First-principles data

With hybrid DFT (HSE06), we obtain for chalcopyrite CuInS2 in I-42d a calculated lowest direct bandgap of 1.235 eV. In experiments on it, the band gap is 1.54 eV (chalcopyrite, 298 K). With DFT (r2SCAN), we obtain for Ge$_\text{Si}$ (next to 4 Co and 6 Ni) in orthorhombic CoNi$_{3}$Si$_{2}$ in Pmc2$_{1}$ (site fraction 1/8) an energy of substitution of 0.9 eV. With DFT (PBE), we obtain for Va$_\text{F}^{0}$ (site 2 of 3) in orthorhombic InBF$_{4}$ in Pnma (24 atoms/cell) a cell spin magnetic moment of 1 Bohr magnetons and a maximum site-projected spin moment of 0.113 Bohr magnetons. Calculations on Va$_\text{Si}^{0}$ (site 3 of 4) in monoclinic W$_{3}$MoSi$_{8}$ in P2/m (vs. pure elements, 24 atoms/cell) with PET-OMat-S (machine-learned potential) yield an energy of formation of 2.3 eV.